{"compound": "CHOH on the (211) surface of rhodium precovered with 9.4 CO species per nm²", "system": "1.07 nm² cell", "method": "rev-vdW-DF2", "q_Bader(ads) [e]": 0.14, "work-function difference between the surface with and without the adsorbate [eV]": -0.10, "highest harmonic wavenumber of the adsorbate [cm-1]": 3400}
{"compound": "dicobalt hexacarbonyl tert-butylacetylene adsorbed on bare Ir(111)", "system": "coverage 0.63 per nm², intact", "method": "r2SCAN+rVV10", "remark": "partly dissociated, with a bond stretched by over 18%; at best metastable, as a reacted form is lower in r2SCAN+rVV10", "total Bader charge summed over the adsorbate atoms, net of nuclear charge [e]": -0.50, "ΔΦ_ads [eV]": -0.11}